First-principles data

We ran HSE06 on r²SCAN+rVV10 geometries on perovskite CaTiO3 with 7 Sn for Ti in 8 formula units (one quasi-random cell, stress-free) (remark: not checked against measurements) and found that its excess energy over a mechanical mixture of 0.125 perovskite CaTiO3 and 0.875 perovskite CaSnO3 is 23.2 meV per formula unit.